First-principles data

Formula & Symmetry & Theory & Mean Bader atomic volume of vanadium [Å^3] & Mean Bader atomic volume of molybdenum [Å^3] & Mean Bader atomic volume of germanium [Å^3] \\
\hline
V6MoGe & Cmmm & r²SCAN & 12.0 & 18.3 & 18.1 \\